Calculated properties

With PBEsol+DMFT, we obtain for Fe2Co2Al7 (space group C2/m) a highest long-lived on-site d-electron moment in the paramagnetic (PM) phase of 0.563 μ_B and a largest instantaneous d-electron local moment of 1.742 μ_B.

Calculations on an ultrathin sheet of V₃S₂ (space group I4/mmm, no. 139) (2-layer-thick film) with rVV10 yield a DOS near EF (about ±0.2 eV) of 0.653 states/eV per atom.

With HSE12s, we obtain for Y₂Rh₅P₂ (space group P4/mmm, no. 123) a DOS near EF (about ±0.4 eV) of 0.360 states/eV per atom.

Calculations on the neutral N interstitial in La₉In₃C₂ (space group P3̄m1, no. 164) (28-atom host supercell) with WC yield a DOS near EF (about ±0.4 eV) of 0.759 states/eV per atom.

Calculations on a (010) slab of MgRhSi₂ (space group Cmcm, no. 63) (13.4 Å thick film) with HSE12s yield a work function of 3.7 eV.

Calculations on a (100) slab of HfZrNb₂Sn₂ (space group I4mm, no. 107) (8.0 Å thick film) with r2SCAN yield a surface formation energy of 2.1 J/m².

With HSE12+SOC, we obtain for a (112̄0) slab of KNaHg₂Br₆ (space group R3̄, no. 148) (7.1 Å thick film) an ionization energy of 7.7 eV.

Calculations on a neutral Ga-on-Nb antisite defect in NbZn₂Ga (space group P4/mmm, no. 123) (32-atom supercell, referenced to the pure elements) with r2SCAN+SOC yield an E_form of 2.8 eV.

With r2SCAN, we obtain for a neutral Zn-site vacancy (6-fold site) in Zn₄SnGeO₈ (space group C2/m, no. 12) (28-atom host supercell) an average outward movement of the atoms coordinating the defect site of 0.091 angstrom and a largest displacement magnitude among host-lattice atoms of 0.184 angstrom.

Calculations on a neutral Ti vacancy in TiCo2Ni (space group P4/mmm) (32-atom cell) with r2SCAN+rVV10 (remark: doubtful) yield a DOS near EF (about ±0.4 eV) of 0.599 states/eV per atom, a degree of spin polarisation around EF of -82.93 %, a M_tot per cell of 18.02 μ_B and a largest atomic spin magnetic moment of 1.608 μ_B.

With SOGGA, we obtain for a neutral Ta-on-Al antisite defect (site 2 of 2) in Al₂TaNbO₈ (space group C2, no. 5) (24-atom host supercell) (remark: doubtful: the moment doesn't fit the electron count, so bands are partly filled on this k-mesh) a M_tot per cell of 1.134 μ_B and a largest atomic spin magnetic moment of 0.348 μ_B.

With r2SCAN, we obtain for a film, in (001) orientation, of AuAg₄ (film thickness ~10 Å, {100}-oriented with respect to the parent cubic axes, Li in place of the outermost Ag) a work function of 2.9 eV.